First-principles data

## orthorhombic MgCdZn2O4 (Amm2, no. 38)
DFT-PBEsol results
formation energy: -1.61 eV atom⁻¹

## orthorhombic GaAl2P2As (Imm2, no. 44)
DFT-PBE results
remark: doubtful: it includes the strain energy of another functional's geometry
formation energy: -0.51 eV atom⁻¹

## RuNiAl3 (I4mm)
PET-OMat-S (machine-learned potential) results
formation energy: -0.62 eV atom⁻¹

## HfZrTi2Ge4Si4 (C2)
PET-OMAD-S (machine-learned potential) results
formation energy: -0.57 eV atom⁻¹

## PbSb2O6-type CaSb2O6 (P-31m)
revTPSS results
remark: doubtful: it includes the strain energy of another functional's geometry
formation energy: -1.97 eV atom⁻¹

## trigonal TiMoW2Fe8 (P3m1, no. 156)
DFT-PBE results
remark: doubtful: it includes the strain energy of another functional's geometry
formation energy: -0.01 eV atom⁻¹

## HfNbTiGeO8 (P222)
rev-vdW-DF2 results
remark: doubtful: it includes the strain energy of another functional's geometry
formation energy: -2.82 eV atom⁻¹

## orthorhombic PtNiSn2 (Pnnm, no. 58)
SevenNet-l3i5 (machine-learned potential) results
formation energy: -0.42 eV atom⁻¹

## Sr3CaMg8 (P3m1)
MACE-MPA-0 (machine-learned potential) results
formation energy: -0.10 eV atom⁻¹

## In4AlP3As2 (R3m)
PET-OMAD-S+D3(BJ) (machine-learned potential) results
formation energy: -0.19 eV atom⁻¹

## monoclinic Pd6BiSb3Se4 (Cm, no. 8)
DFT-PBE results
formation energy: -0.36 eV atom⁻¹

## In5GaAs6 (Cm)
DFT-r2SCAN results
formation energy: -0.39 eV atom⁻¹

## hexagonal TaVN2 (P-6, no. 174)
RPBE results
formation energy: -0.94 eV atom⁻¹

## tetragonal Zn8Se3STe4 (I-4m2, no. 119)
PET-OMAD-S (machine-learned potential) results
formation energy: -0.53 eV atom⁻¹

## MoP (P-6m2)
DFT (LDA) results
formation energy: -0.79 eV atom⁻¹

## monoclinic Ga5AlAs6 (Cm, no. 8)
DFT-PBE results
formation energy: -0.37 eV atom⁻¹